When the reaction Ta(CH3)(NH)Cl* → Ta(CH3)(NH)* + Cl* on N-terminated ε-TaN(10-11) is calculated with harmonic transition-state theory on RPBE//rev-vdW-DF2 (remark: an earlier saddle may be higher), the log10(k_f/s⁻¹) at 200 °C is 2.6, the log10(k_f/s⁻¹) at 300 °C is 4.5, the log10(k_f/s⁻¹) at 400 °C is 5.8 and the log10 of the backward rate constant in site⁻¹ s⁻¹ at 300 °C and unit coverages is 5.0.